{"compound": "orthorhombic LiMgPtO4", "space_group": "Imma", "method": "r2SCAN meta-GGA", "spin wave stiffness [meV Å²]": 307, "exchange stiffness [pJ/m]": 1.6}
{"compound": "tetragonal VNi2Pt", "space_group": "I4/mmm", "method": "r2SCAN meta-GGA", "field gradient Vzz (Pt) [×10²¹ V/m²]": -18.1, "field gradient's asymmetry (Pt)": 0.02}
{"compound": "tetragonal CaPdAu6", "space_group": "P4/mmm", "method": "r2SCAN meta-GGA", "quadrupole coupling size (Pd) [MHz]": 6.70, "highest NQR line (Pd) [MHz]": 2.01}
{"compound": "trigonal MnAt2", "space_group": "P-3m1", "method": "r2SCAN with spin–orbit coupling", "orbital moments (spins along [0.50 1 −0.06], Mn) [μB]": 0.072, "orbital moments (spins along [0.50 1 −0.06], At) [μB]": 0.003, "orbital moments (spins along a, Mn) [μB]": 0.070, "orbital moments (spins along a, At) [μB]": 0.005}
{"compound": "orthorhombic BaTiO3 (barium titanate)", "space_group": "Amm2", "system": "Al_Ti defect", "method": "r2SCAN with HSE06 band edges", "remark": "further charges may be stable; By its imaginary polar vibration the perfect crystal would distort at 0 K, and these numbers are for the undistorted form", "transition level above valence band (+1/-1) [eV]": 0.83, "transition level below conduction band (+1/-1) [eV]": 2.92}
{"compound": "YFeNiSi2", "space_group": "I-4m2", "method": "r2SCAN with spin–orbit coupling", "orbital moments (spins along c, Fe) [μB]": 0.035, "orbital moments (spins along [1 −1 0], Fe) [μB]": 0.047}
{"compound": "rhombohedral Sc2(CN2)3 (scandium carbodiimide)", "space_group": "R-3c", "system": "at 600 K", "method": "r2SCAN meta-GGA", "four phonon percent of heat carrying phonons scattering": 14, "tunnelling percent of conductivity": 14}
{"compound": "monoclinic LaPtAuSn2", "space_group": "P2_1/m", "method": "r2SCAN meta-GGA", "field gradient Vzz (Pt) [×10²¹ V/m²]": -3.54, "field gradient's asymmetry (Pt)": 0.25}
{"compound": "orthorhombic FeCoNi3", "space_group": "Cmcm", "method": "r2SCAN with spin–orbit coupling", "orbital moments (spins along c, Fe) [μB]": 0.054, "orbital moments (spins along a, Fe) [μB]": 0.053}
{"compound": "orthorhombic Sr2GeSe2S2", "space_group": "Ama2", "system": "conduction electrons", "method": "r2SCAN with spin–orbit coupling", "Seebeck coefficient at 300 K (doping 1e+21 per cm³) [μV/K]": -15}
{"compound": "Hg2(AsO4)F", "space_group": "C2/c", "system": "F on O's site, site 8f at 0.09 0.06 0.14, in equilibrium with the phases into which the crystal would decompose", "method": "r2SCAN with HSE06 band edges", "formation energy with Fermi level in mid gap [eV]": 0.10}
{"compound": "MgZr2Ga", "space_group": "P4/mmm", "method": "r2SCAN meta-GGA", "electrons outside the atoms per formula unit": 0.06}